Calculated properties

Compound & Case & Functional & Remark & Result \\
\hline
unsupported (110) nanosheet comprising 8 cationic layers of t-ZrO$_{2}$ (P42/nmc) & Miller indices based on a 3.6 × 3.6 × 5.2 Å unit cell, relaxed in-plane lattice constants, areas taken before relaxation, unpassivated & r²SCAN+rVV10 & not checked against measurements & average Bader charge per cation in cation layer 1 from each surface, both sides averaged 2.60 e; average Bader charge per cation in cation layer 2 from each surface, both sides averaged 2.68 e; average Bader charge per cation in cation layer 3 from each surface, both sides averaged 2.69 e; average Bader charge per cation in cation layer 4 from each surface, both sides averaged 2.69 e \\
free-standing (010) slab of polar orthorhombic (Pca21) HfO$_{2}$ with 6 cation layers & bulk P ∥ c, clean slab & r²SCAN+rVV10 & not checked against measurements & average Bader charge per cation in cation layer 1 from each surface, both sides averaged 2.57 e; average Bader charge per cation in cation layer 2 from each surface, both sides averaged 2.65 e; average Bader charge per cation in cation layer 3 from each surface, both sides averaged 2.66 e \\